Compound  Symmetry  Case  Method  Remark  Result
monoclinic LiSr₂Fe₂N₃  C2/c  neutral Fe-on-Sr antisite defect, 32-atom cell, from the pure elements  r2SCAN meta-GGA  doubtful: it includes the strain energy of another functional's geometry  formation energy 3.99 eV
La6SbBi5  C2/m  -  DFT (PBEsol)  -  density of states within about 0.4 eV of the Fermi level 0.209 states/eV per atom; shear modulus (Hill average) 28.54 GPa; Young's modulus (Hill average) 72.68 GPa; Poisson's ratio (Hill average) 0.273; longitudinal speed of sound in a polycrystal 3.399 km/s; transverse speed of sound in a polycrystal 1.899 km/s
cubic ZrNbW₄  F4̄3m  neutral Zr vacancy defect, 24-atom cell  HSE06 hybrid DFT  -  density of states within about 0.4 eV of the Fermi level 0.382 states/eV per atom
rhombohedral La₃Pd₄  R3̄  Ba atom occupying a La lattice site, 1 in 12  r²SCAN+SOC  -  density of states within about 0.4 eV of the Fermi level 0.541 states/eV per atom